When 24R-SiC in R3m is calculated with HSE06 with spin-orbit coupling where it matters, at 300 K, the m*_DOS,h (HSE06) is 2.08 mₑ.